Calculated properties

tetragonal AgInS2 (110)/tetragonal AgAlSe2 (110), fit 2 by r2SCAN+rVV10 → work of separation W_sep 1.17 J/m^2, minimum atom–atom separation across the interface 2.25 Å, interfacial dipole shift -0.07 eV
interface between MnNi3 and 6H-SiC (0001) by r2SCAN with HSE06 band edges (remark: this method failed its lab check) → electron Schottky barrier 1.36 eV, hole Schottky barrier 1.55 eV
film of cubic SrCl2 (111) on orthorhombic LiB3O5 (210) by r2SCAN+rVV10 with HSE06 band edges → valence band step from LiB3O5 to SrCl2 1.13 eV, conduction band step from LiB3O5 to SrCl2 -0.65 eV
4H-SiC–amorphous Sn0.8Al0.2O1.9 interface by r2SCAN with hybrid band edges (remark: a learned potential made the glass) → valence band step from Sn0.8Al0.2O1.9 to 4H-SiC 2.181 eV
P21/m Bi2In4S9(001) on P-3m1 BaMg2P2(0001) by r2SCAN+rVV10 → ideal work of separation 0.87 J/m^2, closest atomic contact across the interface 2.52 Å, interface dipole potential step ΔV 0.15 eV
interface between PdGe and CdZnTe2 (001) by r2SCAN → specific interface energy γi 0.48 J/m^2
fcc Th (111)/trigonal BaZnO2 (0001) by r2SCAN+rVV10 → closest atomic contact across the interface 2.15 Å, interface dipole potential step ΔV 1.65 eV
cubic GaSb (110)/cubic MgS (100) by r2SCAN+rVV10 → ideal work of separation 0.27 J/m^2, closest atomic contact across the interface 3.20 Å, interface dipole potential step ΔV -0.11 eV
C49 ZrSi2 (010)/orthorhombic perovskite NaMgF3 (010) by r2SCAN+rVV10 → closest atomic contact across the interface 2.31 Å, interface dipole potential step ΔV 2.84 eV
orthorhombic Hf3AlN (001)/trigonal PtSe2 (0001) by r2SCAN+rVV10 → ideal work of separation 1.83 J/m^2, closest atomic contact across the interface 2.59 Å, interfacial contact potential -1.24 eV
ZrNCl/PtSe2 bilayer by r2SCAN+rVV10 with HSE06 band edges (remark: this method failed a lab check: barrier for holes) → valence band step from ZrNCl to PtSe2 1.571 eV
cubic YMg (110)/hexagonal AlN (11-20) interface by r2SCAN+rVV10 with HSE06 band edges (remark: this method failed a lab check: a barrier's change between two metals on one substrate) → electron Schottky barrier 2.34 eV, hole Schottky barrier 3.30 eV
cubic Ar (110)/hexagonal ZnO (11-20) by r2SCAN+rVV10 → ideal work of separation 0.15 J/m^2, closest atomic contact across the interface 2.89 Å, interface dipole potential step ΔV -0.68 eV
cubic YNiBi (110)/cubic TiPtSn (110) by r2SCAN+rVV10 → ideal work of separation 3.42 J/m^2, closest atomic contact across the interface 2.48 Å, interface dipole potential step ΔV -0.93 eV
Ag0.5K0.5NbO3/LaScO3 heterostructure, strained to NdScO3 (001) by a dielectric-dependent hybrid + SOC (remark: this method failed a lab check: barrier for electrons) → conduction band step from Ag0.5K0.5NbO3 to LaScO3 3.035 eV
Cmcm FeAl6(001) on P-1 In4Sn3O12(001) by r2SCAN+rVV10 → closest atomic contact across the interface 1.74 Å, interface dipole potential step ΔV -0.22 eV
interface between Ti3Au and Ge (111) by r2SCAN with HSE06 band edges (remark: this method failed its lab check) → electron Schottky barrier 0.31 eV, hole Schottky barrier 0.34 eV
Pm-3m TmTl(111) on P-3m1 Pr2O2Se(0001) by r2SCAN+rVV10 → closest atomic contact across the interface 2.03 Å, interface dipole potential step ΔV 0.54 eV
orthorhombic PtSi (101)/orthorhombic SnS (100) interface by r2SCAN+rVV10 with HSE06 band edges (remark: this method failed a lab check: a barrier's change between two metals on one substrate) → electron Schottky barrier 0.71 eV, hole Schottky barrier 0.52 eV
LaPt electrode on amorphous SiO2 by r2SCAN (remark: a learned potential made the glass) → WF_eff 3.023 eV, vacuum work function of the separated metal slab 2.488 eV
Au (001) on fluorite-type CeO2 (110) by r2SCAN+rVV10 with HSE06 band edges → electron Schottky barrier 1.40 eV
interface between Y5Si3 and In2AsP (001) by r2SCAN with HSE06 band edges (remark: this method failed its lab check) → electron Schottky barrier -0.35 eV, hole Schottky barrier 1.10 eV
P42/mnm RuO2(110) on P-4m2 HgCdTe2(001) [zincblende (100)] by r2SCAN+rVV10 with HSE06 band edges (remark: this method failed a lab check: a barrier's change between two metals on one substrate) → electron Schottky barrier -0.48 eV, hole Schottky barrier 0.91 eV
Sn (100) on rutile-type IrO2 (100) by r2SCAN+rVV10 → equilibrium interfacial distance d0 1.56 Å